Q: What does DFT-PBE give for Nb4Zn2AgAl6Si3 [Pmm2] (remark: doubtful: the cell and its end members may not have kept one structure)?
A: The mixing energy relative to Nb4Zn3Al6Si3 and Nb4Ag3Al6Si3 in the Pmm2 structure is 22.63 meV per atom.